Simulation summary

Crystal  Space group  Case  Theory  Remark  N(E) within ~0.2 eV of E_F [states/eV per atom]
ordered InP0.5Sb0.5  P3m1  +1% equibiaxial strain in (11-20), other strain components zero  SCAN  doubtful: the k-mesh, or the interpolation on it, may be too coarse  0.047
Na6 Sn2 Zn1  C2/m  under biaxial strain of +1.2% in the (010) plane  PBE  -  0.131